Computed values

HSE gives ordered Zr0.5Hf0.25Ti0.25O2 in P1, triclinic ((100)-plane biaxial strain: +1%) a calculated band gap of 4.57 eV.

r²SCAN predicts that ordered AlP0.5As0.5 in R3m, rhombohedral ((0001)-plane biaxial strain: -0.5%) has a calculated band gap of 1.70 eV.

r2SCANh gives PbSnSSe in R3m, rhombohedral ((0001)-plane biaxial strain: -0.8%) (remark: doubtful: the step to a band edge, which was taken from another method's bands, may not hold here) a calculated band gap of 0.00 eV.

In experiments on AlN (P63mc), the band gap is 6.28 eV. GW (G0W0@LDA) predicts that AlN (aluminium nitride) has a calculated band gap of 5.69 eV.

RPBE predicts that an isolated sheet of MoS2 (moly disulfide) has a calculated band gap of 1.54 eV.

In the lab, unstrained AgBr (Fm-3m) shows a band gap of 2.68 eV (0 K, indirect). GW (G0W0@LDA) predicts that bromargyrite (silver monobromide) ((111)-plane biaxial strain: +0.5%) has a calculated band gap of 1.86 eV.

GGA-PBE gives La2TiBiO6 in P4/mmm, tetragonal (pressurized to 5 GPa) a calculated band gap of 0.00 eV.

GGA-PBE gives CsCuCl2 in Cmcm, orthorhombic a calculated band gap of 1.87 eV.

HSE06@PBE gives Cd2HfSnO6 in I4/m, tetragonal a calculated band gap of 2.45 eV.

r²SCAN predicts that Mn2AsBr in P3m1, trigonal (pressurized to 4 GPa) has a calculated band gap of 0.00 eV.

PBE0 predicts that ordered Sn0.5Si0.5O2 in I-4, tetragonal (constrained to the GeSiO4 lattice) has a calculated band gap of 5.76 eV.

In experiments on Au (Fm-3m) at ambient pressure, the band gap is 0 eV (a metal, no gap). TPSS gives Au (gold) (pressurized to 8 GPa) a calculated band gap of 0.00 eV.